DFT results

According to LAK, Sr2HgP2 (I4/mmm) has a formation energy per atom of -0.89 eV/atom.
According to TPSS, Ti<sub>2</sub>CAs (R-3m) has a formation energy per atom of -0.91 eV/atom.
According to HSE06, V4Pt (R-3m) (remark: doubtful: it includes the strain energy of another functional's geometry) has a formation energy per atom of -0.36 eV/atom.
At the r2SCAN+SOC level, Zr<sub>3</sub>C<sub>2</sub>N (P-3m1) shows a formation energy per atom of -1.41 eV/atom.
According to SevenNet-l3i5 (machine-learned potential), BaPdO3 (P6322) has a formation energy per atom of -1.35 eV/atom.
As measured, ZrSi (FeB type, Pnma) has a formation enthalpy of -37 kcal/mol (298 K). At the LAK level, ZrSi (Pm-3m) (remark: doubtful: it includes the strain energy of another functional's geometry) shows a formation energy per atom of -0.19 eV/atom.
At the WC level, TiBaAs<sub>2</sub> (P6<sub>3</sub>/mmc) shows a formation energy per atom of -0.92 eV/atom.
According to r2SCAN, Ga<sub>2</sub>In<sub>2</sub>YN<sub>5</sub> (Imm2) has a formation energy per atom of -0.53 eV/atom.
According to r2SCAN, MoWNbTa (P4mm) has a formation energy per atom of -0.12 eV/atom.
At the r2SCAN level, Ca4ZnAl (P4/mmm) shows a formation energy per atom of -0.16 eV/atom.
At the PBEsol level, CaYAgGa (F-43m) shows a formation energy per atom of -0.44 eV/atom.
According to HSE06, Ba2OsBiO6 (R-3) (remark: not the ground state) has a formation energy per atom of -1.86 eV/atom.
According to BEEF-vdW, Pt<sub>3</sub>Ru (Pm-3m) has a formation energy per atom of 0.07 eV/atom.
At the r2SCAN+rVV10 level, Ca<sub>2</sub>TeI<sub>2</sub> (R-3m) shows a formation energy per atom of -2.04 eV/atom.
At the TPSS level, AuTi<sub>3</sub> (I4/mmm) shows a formation energy per atom of -0.23 eV/atom.
According to PBEsol, CoFeSb (P4/nmm) has a formation energy per atom of 0.02 eV/atom.
According to rev-vdW-DF2, WPtSn<sub>2</sub>S<sub>3</sub>Se<sub>5</sub> (Pm) (remark: doubtful: it includes the strain energy of another functional's geometry) has a formation energy per atom of -0.35 eV/atom.
According to r2SCAN, TaHfCa<sub>2</sub>Sb<sub>4</sub> (P2/m) has a formation energy per atom of -0.66 eV/atom.
At the r2SCAN level, SrRb<sub>2</sub>Se<sub>2</sub>O<sub>8</sub> (R-3m) shows a formation energy per atom of -1.70 eV/atom.
According to HSE06, RhTa (P2<sub>1</sub>/m) (remark: doubtful: it includes the strain energy of another functional's geometry) has a formation energy per atom of -0.64 eV/atom.
According to TPSS, SnZrScC (P6<sub>3</sub>mc) has a formation energy per atom of -0.90 eV/atom.
According to TM, BiInMg (F-43m) has a formation energy per atom of -0.03 eV/atom.
According to PBEsol, AgScF<sub>4</sub> (P4/mmm) has a formation energy per atom of -2.85 eV/atom.
According to PET-MAD-S 1.6 (machine-learned potential), HfNbMo2C4 (Cmmm) has a formation energy per atom of -0.40 eV/atom.
At the PET-OMat-S (machine-learned potential) level, La3TlZn2 (P-3m1) shows a formation energy per atom of -0.34 eV/atom.
At the PBEsol level, Mo<sub>2</sub>W<sub>4</sub>NbTa (P-4m2) shows a formation energy per atom of -0.10 eV/atom.
At the PET-MAD-S 1.6+D3(BJ) (machine-learned potential) level, ordered BaSe<sub>0.75</sub>Te<sub>0.25</sub> (I4/mmm) shows a formation energy per atom of -2.36 eV/atom.
At the PET-OMAD-S (machine-learned potential) level, IrRbSe<sub>2</sub> (R-3m) shows a formation energy per atom of -0.63 eV/atom.
At the RPA@PBEsol level, Mo2RuNi (Cmmm) (remark: doubtful: it includes the strain energy of another functional's geometry) shows a formation energy per atom of 0.05 eV/atom.
At the PBEsol level, Ti2CoIr2CuGa2 (P-4m2) shows a formation energy per atom of -0.58 eV/atom.
According to SCAN, ordered PbS<sub>0.2</sub>Se<sub>0.8</sub> (I4/mmm) has a formation energy per atom of -0.61 eV/atom.
According to rev-vdW-DF2, KRhTe2 (P-3m1) has a formation energy per atom of -0.57 eV/atom.